Simulation summary

We ran DFT (PBE) on the (110) surface of MnCoPd2 [Pmmm] (8.9 Å film) and found that its surface energy γ is 1.46 J/m².
When the (1 0 0) ordered Si0.5Ge0.5O2 surface [Cmmm] (9.2 Å film) is calculated with PBE0@PBE, the electron affinity (EA) is 4.76 eV.
We ran DFT-LDA on the (1 1 0) ordered K0.5Na0.5H surface [P4/mmm] (12.8 Å film) and found that its computed minimum direct band gap is 2.595 eV.
When the (0 1 0) Co2W2BP surface [Pmn21] (17.5 Å film) is calculated with DFT (PBE), the density of states within about 0.2 eV of the Fermi energy is 0.753 states/eV per atom.